DFT results

Formula & System & Functional & Remark & Result \\
\hline
gas-phase dissociative ionization e⁻ + IrCp(CO)(CNMe) → IrCp(CNMe) + CO⁺ + 2 e⁻ & CNMe: methyl isocyanide & r2SCAN-D4//ωB97X-D3(BJ) & not checked against measurements; a ground state's spin is unsure & thermodynamic threshold energy at 0 K 17.00 eV \\
wurtzite Al0.75Sc0.25N with Si on 6.25% of the cation sites and compensating vacancies on 2.08% of the cation sites & stress-free, one quasi-random Al32Sc12Si3N48 cell, lowest unconstrained path found for polarization reversal in 48 formula units & r2SCAN & not checked against measurements & ferroelectric switching barrier 67.1 meV per formula unit \\
a free-standing (001) film of 6 cation layers cut from polar orthorhombic (Pca21) HfO2 & polar axis c, with 3 H2O taken up on each face and 1 × (H⁺ taken off on the positive face and H⁺ added on the negative face) per 26 Å² cell & r2SCAN+rVV10 & not checked against measurements & surface formation energy (mean of both faces, relative to the crystal and free H2O at 0 K) -0.6 J/m2; energy with respect to the bulk monoclinic (P21/c) phase and isolated H2O at 0 K -112.2 meV per cation; bulk energy of the parent phase with respect to monoclinic P21/c bulk 44.8 meV per cation \\
t-phase (P42/nmc) ZrO2 with Gd and Sc dopants on 6.25% and 6.25% of the cation sites and compensating vacancies on 3.12% of the O sublattice & 0 GPa, Zr28Gd2Sc2O62 quasirandom supercell, single configuration & r2SCAN & not checked against measurements; the tetragonal cell has distorted in this method & minimum pseudocubic lattice parameter 5.126 Å; length of the middle pseudocubic axis 5.145 Å; largest pseudocubic lattice parameter 5.152 Å \\